Calculated properties

amorphous InGaZnO4, O atom (neighbours Ga at 1.84 Å (which has 4 O), Ga at 2.09 Å (5 O), Zn at 2.25 Å (5 O), In at 2.25 Å (6 O)), defect-free, quenched sample 1, 1 eV broadening, energy scale calibrated to ZnO's measured peak by r2SCAN with a full core hole (remark: such values missed their lab check; a learned potential made the glass) → onset energy of the oxygen K-edge NEXAFS spectrum at the 0.25 Mb level 532.17 eV, absorption-weighted mean photon energy ⟨E⟩ at the O K edge from 528 to 548 eV 538.31 eV, O K-edge XAS peak position (1st of 2 peaks) 533.6 eV, photon energy of O K-edge absorption peak 2 of 2 538.7 eV